Relaxed structures from a DFT study of one H2 molecule in amorphous GeSe

They can include metastable forms, forms that only their symmetry keeps from distorting, and reference structures, such as a clean host or a free molecule. Many lattices were held, and may come from another functional. Learned potentials proposed many of the starting structures, and made any amorphous part.

A cell of the film with one added H2 (52 Ge, 2 H and 52 Se atoms), relaxed in r2SCAN+rVV10:
106
Lattice="14.1155 0.3093 -0.1191 0.3107 13.9028 0.3472 -0.1155 0.3459 13.9422" pbc="T T T"
Se 11.052 13.825 0.428
Ge 12.902 8.249 0.475
Ge 10.974 2.215 0.803
Ge 9.555 7.041 0.773
Se 4.274 5.101 0.869
Se 0.452 10.819 0.886
Se 11.734 6.146 0.957
Se 6.689 0.722 1.061
Se 0.887 7.181 1.463
Ge 5.375 11.568 1.469
Ge 13.272 2.286 1.712
Se 7.629 5.992 1.849
Ge 7.136 3.39 1.884
Ge 3.897 9.631 2.064
Se 9.405 8.92 2.233
Ge 1.794 13.389 2.159
Se 2.959 1.534 2.278
Se 0.304 3.977 2.417
Ge 1.473 9.298 2.439
Ge 11.693 9.419 2.36
Ge 9.754 12.694 2.368
Ge 9.423 2.664 2.606
Se 4.845 7.772 3.247
Ge 6.746 12.909 3.194
Se 11.819 11.604 3.252
Se 13.557 0.72 3.511
Ge 5.409 2.941 3.688
Se 9.74 0.628 3.784
Ge 4.532 0.471 3.865
Se 10.549 4.344 3.857
Se 3.167 11.963 3.91
Ge 2.056 2.841 4.185
Se 3.778 4.563 4.329
Se 12.513 8.096 4.322
Ge 0.499 9.033 4.741
Se 7.404 10.07 4.697
Ge 13.892 2.492 5.24
Se 7.165 3.547 5.201
Ge 5.555 8.645 5.333
Ge 11.324 2.957 5.704
Se 9.093 7.092 5.817
Se 14.121 11.3 5.848
Ge 7.686 1.019 5.928
Se 1.989 7.58 5.868
Ge 10.746 9.331 5.856
Se 3.649 1.22 6.029
Ge 2.275 11.72 6.084
Ge 6.715 6.884 6.696
Ge 3.979 10.035 6.76
Ge 7.615 10.852 6.913
Se -0.031 0.374 7.116
Ge 5.924 4.493 7.112
Se 12.135 4.983 7.099
Se 9.402 12.461 7.134
Se 9.517 2.217 7.343
Se 5.506 11.85 7.339
Se 2.296 4.818 7.668
Ge 10.002 5.983 7.762
Ge 2.721 13.534 7.802
Ge 0.818 6.793 7.988
Se 12.036 9.038 7.955
Ge 8.315 4.201 8.056
Se 6.467 0.646 8.268
Ge 8.248 9.325 8.768
Se 6.399 7.797 8.94
Ge 13.902 1.891 9.134
Ge 10.309 7.968 9.204
Ge 3.235 9.713 9.173
Ge 8.493 13.033 9.312
Ge 12.279 3.864 9.505
Se 1.039 10.86 9.561
Ge 5.521 2.656 9.757
Ge 2.001 4.123 9.88
Ge 12.113 12.484 9.869
Se 2.064 1.79 10.036
Se 2.434 7.676 10.18
Se 7.696 4.053 10.398
Se 8.209 10.977 10.521
Se 14.021 5.257 10.609
Se 10.158 14.136 10.593
Se 4.5 11.101 10.694
Se 13.627 14.085 11.034
Se 3.952 4.673 11.197
Ge 0.723 9.11 11.317
Ge 2.347 12.469 11.259
Se 5.591 0.801 11.39
Ge 10.912 6.997 11.436
Ge 12.477 8.97 11.879
Se 12.247 11.332 12.065
Ge 8.657 2.722 12.213
Ge 5.591 9.425 12.323
Se 8.906 7.97 12.485
Se 10.682 3.862 12.762
Ge 8.77 14.057 12.85
Ge 1.817 10.621 12.961
Ge 3.236 3.784 13.384
Se 6.768 3.843 13.412
Ge 4.627 1.498 13.477
H 10.095 11.344 13.54
Ge 6.149 6.349 13.59
Ge 0.682 4.119 13.74
Se 3.513 8.994 13.716
Se 0.177 1.662 13.77
Se 6.761 10.97 13.869
H 9.499 11.206 13.979
Se 3.639 13.264 14.138

A cell of the film with one added H2 (52 Ge, 2 H and 52 Se atoms), relaxed in r2SCAN+rVV10:
106
Lattice="14.1155 0.3093 -0.1191 0.3107 13.9028 0.3472 -0.1155 0.3459 13.9422" pbc="T T T"
Se 3.804 12.922 0.302
Ge 12.979 8.259 0.379
Se 10.961 13.772 0.426
Ge 9.615 7.138 0.589
Ge 10.994 2.138 0.792
Se 4.277 5.201 0.925
Se 11.745 6.197 0.902
Se 0.532 10.844 0.851
Se 6.746 0.734 1.143
Se 0.953 7.169 1.351
Ge 5.446 11.53 1.483
Ge 13.288 2.231 1.687
Se 9.483 9.208 1.791
Ge 7.3 3.65 1.916
Se 7.723 6.158 1.859
Ge 3.939 9.599 2.064
Ge 11.785 9.483 2.199
Ge 1.814 13.345 2.265
Se 2.892 1.562 2.426
Se 0.208 3.951 2.375
Ge 1.509 9.273 2.393
Ge 9.79 12.643 2.399
Ge 9.496 2.668 2.608
Se 11.91 11.611 3.215
Ge 6.846 12.827 3.196
Se 4.805 7.702 3.256
Se 13.573 0.71 3.537
Ge 5.518 3.046 3.583
Ge 4.74 0.598 3.744
Se 9.695 0.621 3.792
Se 10.672 4.285 3.874
Se 3.185 11.87 3.901
Se 12.504 8.035 4.091
Se 3.8 4.529 4.389
Ge 2.328 2.623 4.602
Se 7.402 9.949 4.637
Ge 0.478 8.984 4.684
Ge 13.941 2.604 5.122
Se 7.21 3.501 5.208
Ge 5.532 8.575 5.338
Ge 10.625 9.073 5.599
Ge 11.335 2.822 5.733
Se 8.956 6.858 5.741
Se 1.944 7.495 5.796
Ge 7.664 0.954 5.932
Se 14.127 11.21 5.873
Se 3.808 1.158 6.033
Ge 2.263 11.682 6.07
Ge 6.634 6.777 6.699
Ge 3.985 10.007 6.758
Ge 7.635 10.8 6.836
Se 0.042 0.486 7.084
Ge 5.816 4.367 7.069
Se 12.059 4.856 7.131
Se 9.401 12.434 7.127
Se 5.536 11.809 7.278
Se 9.474 2.122 7.358
Se 12.021 8.471 7.479
Se 2.354 4.829 7.726
Ge 9.887 5.833 7.732
Ge 2.698 13.519 7.794
Ge 0.831 6.78 7.967
Ge 8.213 4.068 8.066
Se 6.399 0.62 8.295
Ge 8.285 9.278 8.68
Se 6.447 7.744 8.931
Ge 10.323 7.864 9.051
Ge 13.875 1.875 9.192
Ge 3.281 9.748 9.192
H 12.457 10.706 9.307
Ge 8.423 12.996 9.298
H 12.673 9.988 9.408
Ge 12.242 3.848 9.555
Se 1.19 11.035 9.574
Ge 5.48 2.658 9.828
Ge 1.975 4.139 9.94
Se 2.025 1.804 10.118
Ge 11.867 12.627 10.129
Se 2.372 7.756 10.229
Se 7.654 4.033 10.432
Se 8.277 10.902 10.464
Se 13.983 5.311 10.577
Se 4.621 11.136 10.673
Se 9.932 14.226 10.678
Se 13.61 14.072 11.109
Se 3.93 4.685 11.267
Ge 11.066 7.041 11.303
Ge 0.736 9.27 11.312
Ge 2.552 12.519 11.327
Se 5.557 0.809 11.473
Ge 12.455 9.129 11.865
Ge 8.603 2.727 12.273
Se 8.901 7.774 12.263
Ge 5.681 9.443 12.291
Se 11.803 11.379 12.285
Se 10.673 3.806 12.766
Ge 1.935 10.665 12.965
Ge 8.554 14.084 12.962
Ge 3.238 3.821 13.492
Se 6.751 3.905 13.486
Ge 4.649 1.513 13.601
Ge 6.133 6.416 13.621
Se 3.589 9.007 13.676
Se 0.229 1.661 13.763
Ge 0.675 4.13 13.819
Se 6.839 10.989 13.847

A cell of the film with one added H2 (52 Ge, 2 H and 52 Se atoms), relaxed in r2SCAN+rVV10:
106
Lattice="14.1155 0.3093 -0.1191 0.3107 13.9028 0.3472 -0.1155 0.3459 13.9422" pbc="T T T"
Se 10.995 13.822 0.43
Ge 12.906 8.3 0.458
Ge 9.549 7.197 0.671
Ge 11.013 2.197 0.79
Se 4.251 5.199 0.897
Se 0.475 10.88 0.86
Se 11.678 6.239 0.954
Se 6.757 0.773 1.075
Se 0.893 7.192 1.371
Ge 5.427 11.566 1.418
Ge 13.307 2.264 1.678
Ge 7.302 3.668 1.899
Se 7.671 6.178 1.911
Se 9.437 9.261 1.884
Ge 3.889 9.676 2.058
Ge 1.853 13.396 2.21
Ge 11.737 9.504 2.314
Se 2.941 1.603 2.387
Se 0.203 3.98 2.405
Ge 1.466 9.301 2.378
Ge 9.784 12.716 2.402
Ge 9.513 2.738 2.605
Ge 6.847 12.869 3.124
Se 4.817 7.793 3.234
Se 11.879 11.666 3.267
Se 13.605 0.745 3.519
Ge 5.546 3.1 3.599
Ge 4.779 0.653 3.738
Se 9.725 0.693 3.788
Se 10.643 4.386 3.88
Se 3.215 11.898 3.853
Se 12.462 8.098 4.258
Se 3.817 4.579 4.363
Ge 2.345 2.671 4.551
Ge 0.469 9.016 4.672
Se 7.381 10.07 4.658
Ge 13.972 2.66 5.08
Se 7.25 3.628 5.19
Ge 5.531 8.661 5.321
Ge 11.372 2.959 5.734
Se 1.984 7.532 5.743
Ge 10.624 9.378 5.689
Se 9.065 7.103 5.795
Se 14.144 11.258 5.835
Ge 7.707 1.083 5.934
Se 3.819 1.21 6.011
Ge 2.283 11.718 6.015
Ge 6.688 6.901 6.683
Ge 3.968 10.05 6.763
Ge 7.591 10.884 6.872
Se 0.048 0.489 7.022
Ge 5.924 4.508 7.081
Se 9.36 12.516 7.112
Se 12.144 4.997 7.16
Se 5.486 11.861 7.343
Se 9.516 2.266 7.371
Se 2.335 4.823 7.679
Ge 2.711 13.542 7.738
Ge 10.005 6.039 7.765
Ge 0.776 6.752 7.789
Se 11.854 9.3 7.827
Ge 8.314 4.252 8.068
Se 6.433 0.711 8.264
Ge 8.18 9.364 8.741
Se 6.343 7.827 8.918
Ge 13.941 1.839 9.127
Ge 10.267 8.082 9.143
Ge 3.147 9.729 9.16
Ge 8.438 13.082 9.293
H 12.936 7.724 9.434
Ge 12.291 3.782 9.533
Se 1.018 10.987 9.531
Ge 5.531 2.738 9.786
Ge 2.036 4.076 9.889
H 13.115 7.128 9.861
Se 2.132 1.732 9.99
Ge 11.931 12.484 10.02
Se 2.212 7.724 10.151
Se 7.701 4.123 10.418
Se 8.161 11.022 10.486
Se 10.061 14.215 10.607
Se 14.07 5.056 10.721
Se 4.461 11.107 10.654
Se 13.613 14.048 11.046
Se 3.949 4.718 11.215
Ge 2.339 12.529 11.249
Ge 0.623 9.249 11.307
Se 5.605 0.876 11.416
Ge 10.911 7.107 11.377
Ge 12.365 9.139 11.937
Ge 8.649 2.785 12.238
Ge 5.562 9.434 12.261
Se 11.792 11.414 12.261
Se 8.795 7.9 12.373
Se 10.713 3.86 12.76
Ge 1.833 10.681 12.939
Ge 8.651 14.123 12.896
Ge 3.243 3.839 13.428
Ge 4.665 1.549 13.533
Se 6.783 3.957 13.465
Ge 6.116 6.464 13.648
Se 0.228 1.702 13.739
Se 3.497 9.039 13.669
Ge 0.688 4.168 13.81
Se 6.789 10.958 13.8
Se 3.685 13.313 14.163

A cell of the film with one added H2 (52 Ge, 2 H and 52 Se atoms), relaxed in r2SCAN+rVV10:
106
Lattice="14.0916 0.0484 0.2731 0.0524 14.2498 0.4409 0.2779 0.4466 14.1601" pbc="T T T"
Se 13.567 0.582 0.402
Se 2.876 1.517 0.417
Se 6.051 2.188 0.351
Se 10.56 6.415 0.44
Ge 0.805 6.428 0.737
Ge 3.347 6.81 0.684
H 11.896 11.768 0.734
Ge 0.704 2.468 0.844
Se 8.621 13.604 0.997
Ge 8.067 3.388 1.19
Se 2.083 10.81 1.381
H 12.026 11.364 1.351
Se 11.407 3.387 1.71
Ge 8.797 1.14 2.046
Ge 3.355 8.913 2.174
Ge 4.522 1.58 2.437
Se 5.586 9.745 2.622
Ge 8.554 11.699 2.556
Se 3.667 5.239 2.661
Ge 6.047 6.385 2.676
Se 4.531 13.341 2.78
Ge 13.225 6.566 2.912
Se 12.71 8.888 2.982
Ge 10.979 1.492 3.131
Se 0.54 2.679 3.211
Se 0.743 13.179 3.189
Se 7.425 4.31 3.433
Se 8.94 8.003 3.365
Ge 11.542 4.871 3.543
Ge 13.281 0.685 3.758
Ge 6.606 12.873 3.822
Se 7.372 0.837 4.027
Ge 9.307 5.776 4.126
Se 10.385 12.569 4.089
Se 2.359 8.461 4.413
Se 0.262 5.931 4.742
Ge 5.811 9.304 4.964
Ge 3.285 6.124 5.068
Se 5.802 6.801 5.145
Se 3.183 0.791 5.258
Ge 12.113 8.917 5.306
Ge 8.305 9.264 5.345
Se 10.366 2.109 5.351
Ge 12.805 3.917 5.509
Ge 1.406 13.337 5.475
Ge 10.347 10.686 5.589
Se 13.46 0.258 6.105
Se 13.879 10.392 6.069
Se 6.28 12.2 6.134
Ge 3.652 9.657 6.157
Ge 9.164 14.13 6.163
Ge 9.076 5.801 6.569
Ge 1.725 2.289 6.834
Ge 13.099 7.188 6.942
Ge 2.604 11.789 7.023
Se 11.398 5.3 7.218
Ge 4.435 13.476 7.186
Se 8.811 8.038 7.33
Se 3.765 3.577 7.767
Ge 7.6 4.125 7.809
Se 10.625 11.627 7.788
Se 7.308 0.73 7.887
Se 4.069 8.284 8.025
Ge 12.904 10.882 8.177
Ge 2.004 6.864 8.328
Se 1.618 0.538 8.651
Se 10.974 0.553 8.771
Ge 1.061 11.267 8.924
Se 13.561 3.694 9.199
Ge 5.032 14.506 9.414
Ge 9.521 3.94 9.457
Se 6.559 5.723 9.492
Ge 0.877 8.824 9.507
Se 12.539 8.876 9.456
Ge 8.75 0.552 9.686
Ge 11.533 2.632 9.812
Se 5.297 12.04 9.84
Ge 2.987 3.809 9.966
Ge 1.014 2.264 10.152
Ge 8.756 9.669 10.424
Se 10.295 5.947 10.521
Se 2.727 6.051 10.592
Ge 8.231 7.151 10.699
Se 8.411 2.519 11.213
Ge 0.875 12.032 11.317
Se 4.56 2.687 11.408
Ge 6.558 4.218 11.551
Se 8.821 12.917 11.56
Ge 6.588 12.071 11.782
Ge 1.173 9.591 11.871
Se 12.945 13.251 12.009
Ge 13.648 1.19 12.183
Se 11.629 2.387 12.176
Se 6.964 9.773 12.159
Se 10.515 9.525 12.29
Se 3.525 9.565 12.338
Se 2.553 13.37 12.298
Ge 12.065 7.492 12.489
Se 7.586 6.693 13.079
Ge 9.557 5.064 13.384
Se 0.747 4.803 13.576
Ge 3.588 11.656 13.551
Ge 4.33 4 13.684
Se 5.694 12.756 13.886
Se 13.929 8.723 13.977
Ge 8.915 8.724 14.105

A cell of the film with one added H2 (52 Ge, 2 H and 52 Se atoms), relaxed in r2SCAN+rVV10:
106
Lattice="14.0916 0.0484 0.2731 0.0524 14.2498 0.4409 0.2779 0.4466 14.1601" pbc="T T T"
Se 13.584 0.602 0.414
Se 2.891 1.534 0.431
Se 6.071 2.2 0.359
Se 10.586 6.425 0.431
Ge 0.821 6.455 0.74
Ge 3.363 6.839 0.679
Ge 0.721 2.49 0.857
Se 8.644 13.617 0.986
Ge 8.107 3.392 1.155
Se 2.102 10.833 1.378
Se 11.431 3.408 1.71
Ge 8.824 1.151 2.034
Ge 3.374 8.938 2.172
Ge 4.538 1.595 2.443
Ge 8.563 11.713 2.542
Ge 6.069 6.424 2.65
Se 5.605 9.771 2.624
Se 3.69 5.267 2.655
Se 4.546 13.362 2.778
Ge 13.237 6.595 2.909
Se 12.723 8.917 2.974
Ge 11.003 1.508 3.125
Se 0.56 2.689 3.226
Se 0.758 13.185 3.196
Se 7.476 4.348 3.375
Se 8.958 8.033 3.357
Ge 11.568 4.89 3.545
Ge 13.298 0.692 3.764
Ge 6.625 12.893 3.812
Se 7.396 0.859 4.012
Ge 9.334 5.805 4.109
Se 10.404 12.578 4.068
Se 2.379 8.482 4.409
Se 0.277 5.961 4.741
H 5.2 3.138 4.992
Ge 5.828 9.324 4.966
Ge 3.308 6.15 5.061
Se 5.828 6.818 5.123
Se 3.167 0.8 5.264
Se 10.388 2.125 5.346
Ge 12.122 8.932 5.299
Ge 8.323 9.281 5.343
Ge 12.836 3.938 5.505
Ge 1.411 13.338 5.485
Ge 10.362 10.705 5.581
H 5.471 3.254 5.681
Se 13.461 0.258 6.11
Se 13.894 10.394 6.072
Se 6.292 12.221 6.125
Ge 3.67 9.665 6.169
Ge 9.183 14.155 6.153
Ge 9.078 5.813 6.552
Ge 1.706 2.301 6.853
Ge 13.097 7.197 6.939
Ge 2.62 11.8 7.033
Se 11.399 5.304 7.206
Ge 4.446 13.495 7.175
Se 8.83 8.05 7.322
Se 3.71 3.624 7.814
Ge 7.602 4.145 7.813
Se 10.64 11.644 7.78
Se 7.327 0.75 7.872
Se 4.091 8.274 8.022
Ge 12.915 10.894 8.175
Ge 2.014 6.868 8.339
Se 1.622 0.552 8.667
Se 10.991 0.56 8.779
Ge 1.067 11.286 8.929
Se 13.562 3.703 9.212
Ge 5.05 14.527 9.4
Ge 9.53 3.958 9.452
Se 6.563 5.747 9.492
Ge 0.895 8.842 9.507
Se 12.555 8.896 9.465
Ge 8.762 0.567 9.68
Ge 11.534 2.64 9.821
Se 5.314 12.063 9.833
Ge 2.957 3.827 10.017
Ge 1 2.266 10.177
Ge 8.76 9.689 10.424
Se 10.305 5.972 10.497
Se 2.705 6.076 10.623
Ge 8.241 7.172 10.697
Se 8.409 2.54 11.204
Ge 0.88 12.045 11.324
Se 4.56 2.702 11.421
Ge 6.555 4.237 11.548
Se 8.833 12.934 11.556
Ge 6.601 12.089 11.78
Ge 1.194 9.609 11.87
Se 12.942 13.224 12.084
Ge 13.633 1.185 12.199
Se 11.618 2.389 12.187
Se 6.976 9.793 12.165
Se 10.523 9.546 12.294
Se 3.546 9.587 12.335
Se 2.564 13.389 12.29
Ge 12.088 7.52 12.481
Se 7.611 6.697 13.076
Ge 9.594 5.074 13.352
Ge 3.603 11.679 13.546
Se 0.772 4.822 13.586
Ge 4.35 4.014 13.696
Se 5.706 12.783 13.879
Se 13.944 8.745 13.972
Ge 8.944 8.721 14.112

A cell of the film with one added H2 (52 Ge, 2 H and 52 Se atoms), relaxed in r2SCAN+rVV10:
106
Lattice="14.0916 0.0484 0.2731 0.0524 14.2498 0.4409 0.2779 0.4466 14.1601" pbc="T T T"
Se 13.586 0.601 0.41
Se 2.892 1.537 0.428
Se 6.066 2.206 0.361
Se 10.576 6.433 0.453
Ge 0.815 6.453 0.741
Ge 3.357 6.839 0.676
H 12.048 11.749 0.758
Ge 0.721 2.489 0.853
Se 8.634 13.625 1.004
Ge 8.076 3.405 1.202
Se 2.096 10.833 1.381
H 12.246 11.547 1.45
Se 11.43 3.402 1.715
Ge 8.81 1.158 2.056
Ge 3.371 8.938 2.171
Ge 4.537 1.599 2.448
Se 5.603 9.767 2.625
Ge 8.569 11.721 2.562
Se 3.683 5.267 2.652
Ge 6.063 6.41 2.671
Se 4.55 13.361 2.788
Ge 13.233 6.583 2.915
Se 12.713 8.903 2.985
Ge 10.998 1.505 3.135
Se 0.558 2.69 3.221
Se 0.766 13.19 3.192
Se 7.431 4.328 3.438
Se 8.953 8.013 3.374
Ge 11.555 4.884 3.552
Ge 13.299 0.692 3.763
Ge 6.625 12.891 3.831
Se 7.389 0.854 4.04
Ge 9.316 5.786 4.135
Se 10.403 12.584 4.095
Se 2.373 8.481 4.407
Se 0.275 5.952 4.743
Ge 5.825 9.325 4.967
Ge 3.297 6.145 5.059
Se 5.814 6.821 5.139
Se 3.201 0.795 5.265
Ge 12.124 8.926 5.311
Ge 8.318 9.279 5.349
Se 10.389 2.121 5.358
Ge 12.825 3.933 5.514
Ge 1.423 13.341 5.479
Ge 10.363 10.698 5.595
Se 13.478 0.263 6.11
Se 13.892 10.398 6.073
Se 6.299 12.21 6.141
Ge 3.666 9.668 6.16
Ge 9.186 14.147 6.17
Ge 9.081 5.815 6.579
Ge 1.744 2.292 6.839
Ge 13.107 7.193 6.946
Ge 2.622 11.797 7.028
Se 11.404 5.309 7.225
Ge 4.453 13.483 7.193
Se 8.818 8.055 7.336
Se 3.78 3.586 7.774
Ge 7.605 4.141 7.826
Se 10.64 11.64 7.794
Se 7.318 0.743 7.893
Se 4.083 8.292 8.025
Ge 12.917 10.889 8.18
Ge 2.018 6.869 8.326
Se 1.634 0.542 8.655
Se 10.979 0.568 8.778
Ge 1.075 11.273 8.924
Se 13.573 3.693 9.193
Ge 5.046 14.517 9.421
Ge 9.531 3.957 9.471
Se 6.565 5.74 9.508
Ge 0.893 8.83 9.508
Se 12.553 8.888 9.466
Ge 8.758 0.567 9.697
Ge 11.542 2.645 9.82
Se 5.318 12.051 9.846
Ge 2.996 3.813 9.971
Ge 1.023 2.267 10.155
Ge 8.752 9.681 10.434
Se 10.304 5.965 10.532
Se 2.728 6.056 10.594
Ge 8.238 7.165 10.718
Se 8.419 2.535 11.225
Ge 0.885 12.043 11.313
Se 4.569 2.7 11.42
Ge 6.563 4.232 11.564
Se 8.836 12.931 11.571
Ge 6.603 12.087 11.793
Ge 1.187 9.606 11.872
Se 12.953 13.257 12.012
Ge 13.657 1.196 12.191
Se 11.643 2.401 12.183
Se 6.974 9.79 12.181
Se 10.522 9.534 12.295
Se 3.538 9.585 12.341
Se 2.562 13.387 12.291
Ge 12.08 7.505 12.499
Se 7.599 6.704 13.097
Ge 9.573 5.078 13.398
Se 0.767 4.824 13.583
Ge 3.598 11.678 13.55
Ge 4.344 4.02 13.695
Se 5.701 12.78 13.89
Se 13.938 8.746 13.98
Ge 8.935 8.735 14.121

A cell of the film with one added H2 (52 Ge, 2 H and 52 Se atoms), relaxed in r2SCAN+rVV10:
106
Lattice="14.0916 0.0484 0.2731 0.0524 14.2498 0.4409 0.2779 0.4466 14.1601" pbc="T T T"
Se 13.727 0.639 0.418
Se 3.02 1.771 0.418
Se 6.129 2.271 0.434
Se 10.562 6.423 0.531
Ge 3.386 6.9 0.493
Ge 0.866 6.496 0.807
Ge 0.8 2.552 0.884
Se 8.683 13.625 0.966
Ge 8.191 3.37 1.224
Se 2.168 10.787 1.358
Se 11.486 3.393 1.75
Ge 8.875 1.119 2.057
Ge 3.474 8.905 2.119
Se 3.904 5.105 2.269
Ge 4.579 1.609 2.495
Ge 6.167 6.373 2.538
Ge 8.595 11.693 2.494
Se 5.649 9.801 2.683
Se 4.567 13.381 2.73
Ge 13.286 6.598 3
Se 12.719 8.907 3.023
Ge 11.049 1.483 3.142
Se 0.747 13.114 3.195
Se 0.614 2.659 3.259
Se 7.495 4.322 3.416
Se 8.995 8.007 3.428
Ge 11.613 4.871 3.591
Ge 13.338 0.662 3.762
Ge 6.638 12.865 3.755
Se 7.423 0.814 4.016
Se 10.418 12.536 4.05
Ge 9.367 5.77 4.161
Se 2.349 8.489 4.259
Se 0.271 5.97 4.869
Se 5.851 6.776 5.021
Ge 5.826 9.336 5.026
Se 3.153 0.726 5.218
Ge 12.087 8.897 5.335
Se 10.412 2.086 5.358
Ge 3.412 6.235 5.447
Ge 8.336 9.238 5.41
Ge 1.404 13.253 5.484
Ge 12.863 3.904 5.553
Ge 10.357 10.694 5.595
Ge 3.539 9.606 6.064
Se 13.898 10.309 6.137
Se 6.279 12.136 6.053
Ge 9.216 14.117 6.153
Se 13.519 14.445 6.549
Ge 9.062 5.752 6.596
Ge 1.662 2.242 6.78
Ge 13.008 7.165 7.003
Ge 2.625 11.76 7.086
Ge 4.476 13.456 7.133
Se 11.376 5.218 7.245
Se 8.905 7.999 7.365
Se 3.614 3.735 7.644
Se 3.658 7.706 7.568
Se 10.634 11.656 7.784
Se 7.39 0.723 7.854
Ge 7.553 4.124 7.891
Ge 12.891 10.896 8.207
H 6.393 9.15 8.309
Se 1.692 0.538 8.643
Ge 1.493 6.698 8.576
H 6.166 9.821 8.557
Se 11.01 0.55 8.825
Ge 5.004 0.369 8.874
Ge 1.033 11.303 8.982
Se 13.562 3.654 9.166
Ge 9.501 3.933 9.513
Se 6.546 5.757 9.554
Ge 0.801 8.88 9.635
Se 12.485 8.968 9.576
Ge 8.779 0.557 9.711
Ge 11.531 2.636 9.855
Ge 3.006 3.8 9.936
Se 5.248 12.168 9.855
Ge 1.038 2.267 10.132
Se 10.307 5.945 10.542
Ge 8.8 9.633 10.48
Se 2.678 6.015 10.65
Ge 8.24 7.132 10.756
Se 8.397 2.496 11.249
Se 4.561 2.606 11.241
Ge 0.865 12.088 11.378
Se 8.847 12.886 11.539
Ge 6.422 4.149 11.607
Ge 6.606 12.081 11.758
Ge 1.143 9.661 11.961
Se 6.936 9.775 12.122
Se 12.948 13.291 12.127
Ge 13.689 1.245 12.213
Se 11.672 2.444 12.228
Se 3.52 9.634 12.256
Se 2.562 13.429 12.322
Se 10.489 9.535 12.419
Ge 12.075 7.539 12.591
Se 7.607 6.65 13.13
Ge 9.61 5.059 13.414
Ge 3.629 11.698 13.521
Se 0.743 4.895 13.651
Se 5.736 12.774 13.867
Ge 4.551 4.366 14.072
Se 13.932 8.784 14.074
Ge 8.902 8.661 14.213

A cell of the film with one added H2 (52 Ge, 2 H and 52 Se atoms), relaxed in r2SCAN+rVV10:
106
Lattice="14.0916 0.0484 0.2731 0.0524 14.2498 0.4409 0.2779 0.4466 14.1601" pbc="T T T"
Se 13.689 0.677 0.398
Se 2.981 1.869 0.421
Se 6.114 2.306 0.351
Se 10.627 6.445 0.467
H 2.178 13.56 0.493
Ge 0.816 6.49 0.738
Ge 3.368 6.795 0.689
Ge 0.74 2.609 0.839
Se 8.63 13.676 0.978
H 2.532 13.357 1.117
Ge 8.142 3.448 1.218
Se 2.105 10.725 1.316
Se 11.45 3.406 1.727
Ge 8.825 1.183 2.056
Ge 3.419 8.897 2.158
Ge 4.604 1.711 2.449
Ge 8.553 11.747 2.507
Se 5.609 9.81 2.63
Se 3.705 5.25 2.679
Ge 6.069 6.424 2.682
Se 4.572 13.467 2.735
Ge 13.227 6.618 2.893
Se 12.706 8.936 2.955
Ge 11.008 1.51 3.142
Se 0.577 2.687 3.219
Se 0.718 13.135 3.233
Se 7.454 4.352 3.446
Se 8.95 8.027 3.368
Ge 11.574 4.901 3.553
Ge 13.305 0.693 3.756
Ge 6.621 12.931 3.789
Se 7.405 0.876 4.039
Se 10.4 12.582 4.041
Ge 9.337 5.807 4.138
Se 2.382 8.485 4.383
Se 0.289 5.97 4.712
Ge 5.823 9.356 4.971
Ge 3.303 6.157 5.073
Se 5.817 6.842 5.145
Se 3.209 0.787 5.24
Ge 12.11 8.936 5.279
Ge 8.316 9.288 5.346
Se 10.409 2.122 5.367
Ge 12.866 3.952 5.503
Ge 1.408 13.347 5.495
Ge 10.354 10.712 5.555
Se 13.882 10.397 6.049
Se 13.482 0.302 6.113
Ge 3.651 9.678 6.148
Se 6.283 12.218 6.09
Ge 9.199 14.15 6.161
Ge 9.117 5.834 6.581
Ge 1.779 2.297 6.819
Ge 13.122 7.216 6.913
Ge 2.613 11.804 7.033
Se 11.438 5.322 7.22
Ge 4.455 13.485 7.178
Se 8.837 8.073 7.332
Se 3.838 3.558 7.735
Ge 7.657 4.144 7.818
Se 10.633 11.655 7.753
Se 7.382 0.738 7.886
Se 4.059 8.301 8.014
Ge 12.893 10.875 8.149
Ge 2.009 6.856 8.287
Se 1.662 0.528 8.622
Se 11.053 0.526 8.78
Ge 1.036 11.252 8.893
Se 13.622 3.686 9.178
Ge 9.595 3.938 9.449
Se 12.52 8.876 9.437
Ge 5.124 14.459 9.412
Se 6.64 5.761 9.49
Ge 0.862 8.805 9.472
Ge 8.827 0.537 9.69
Ge 11.601 2.616 9.8
Se 5.462 11.993 9.77
Ge 3.053 3.806 9.929
Ge 1.08 2.257 10.127
Ge 8.846 9.672 10.442
Se 10.385 5.925 10.538
Se 2.745 6.045 10.546
Ge 8.338 7.154 10.714
Se 8.485 2.512 11.2
Ge 0.892 12.004 11.271
Se 4.626 2.731 11.394
Ge 6.637 4.229 11.52
Se 8.889 12.918 11.588
Ge 1.217 9.575 11.827
Ge 6.661 12.048 11.768
Se 13.009 13.226 12.139
Se 2.677 13.287 12.105
Ge 13.729 1.199 12.18
Se 11.703 2.386 12.166
Se 7.031 9.754 12.161
Se 3.572 9.509 12.271
Se 10.583 9.558 12.329
Ge 12.133 7.527 12.52
Se 7.677 6.689 13.085
Ge 9.654 5.071 13.411
Ge 3.621 11.597 13.48
Ge 4.52 4.231 13.604
Se 0.65 4.914 13.567
Se 5.707 12.732 13.845
Se 13.971 8.792 13.971
Ge 8.971 8.737 14.125
